DFT results

- MoS₂ (2H, freestanding monolayer, 2% biaxial compression) with Nb in place of one Mo atom: r²SCAN+rVV10 with spin–orbit coupling (remark: such values missed their lab check) transition level ε(0/−1) measured from the VBM 0.45 eV, transition level ε(0/−1) measured down from the CBM 1.47 eV, charge-state transition energy E(0/-1) on the absolute vacuum scale -5.58 eV
- Li and Zr co-doped wurtzite GaN (12.5% and 25% of cation sites, respectively), stress-free, Ga₃₀Zr₁₂Li₆N₄₈ SQS supercell, one configuration: HSE06 (remark: not checked against measurements) electromechanical coupling coefficient k_t² 22.8 %
- initially clean Si(111)-(2×2) adatom–rest-atom surface after adsorption of 5.2 H atoms per nm², 1.53 nm² supercell: r²SCAN+rVV10 (remark: a rebuilt layer, which a real surface needn't reach; from a provisional projection) mean ICOHP of the intact Si–Si back bonds before modification, for surface Si bonded to 1 H of the added atoms -5.12 eV, mean ICOHP of the intact Si–Si back bonds after modification, for surface Si bonded to 1 added H -5.43 eV
- amorphous In-Ga-Zn-O (In:Ga:Zn = 2:3:1), Ga atom (bonded to 6 O; to 5 O without the defect; 2.44 Å from the defect) at interstitial H (charge -1; as a hydroxyl; nearest metals Ga at 2.3 Å, Ga at 2.4 Å, Ga at 2.5 Å, In at 2.5 Å and In at 2.8 Å): LAK on r²SCAN geometries (remark: such values missed their lab check; a learned potential made the glass; it may ionize in a larger cell; metals trap two of the electrons, and in HSE06 such forms are almost never as stable as charge +1) ⁷¹Ga quadrupolar coupling constant C_Q 12.8 MHz